Compound, Symmetry, Case, Functional, Remark, Isotropic ⁶⁹Ga hyperfine coupling a [MHz], Axial ⁶⁹Ga hyperfine coupling b (A∥ = a + 2b) [MHz]
wurtzite GaN, #186, "nearest-neighbor P_N–As_N pair, charge +1, spin 1/2, about C1 symmetry, nucleus: Ga with 2 N at 1.87 Å, 1 P at 2.23 Å and 1 As at 2.30 Å, 2.3 Å from the atom with the most spin", DD-PBE0 on HSE06 geometries, the isotropic part lacks core polarization, -53.6, 27.1